At the LAK ΔSCF on r²SCAN geometries level, an O atom (bonded to 2 Hf at 1.99 to 2.10 Å and 1 Zr at 2.13 Å; 3.6 Å into the orthorhombic Hf0.5Zr0.5O2 from the electrode's outer plane that the polarization points away from) in a stack of orthorhombic Hf0.5Zr0.5O2 between TiN(111) electrodes (remark: atoms' shifts narrowly missed their lab check; one small model of the interface; the stack's own moments are left out; the shift's zero is unsure by a few tenths of an eV) shows an O 1s core-level shift relative to the mean binding energy in orthorhombic Hf₀.₅Zr₀.₅O₂ 3 to 5.5 Å from the metal of -0.04 eV.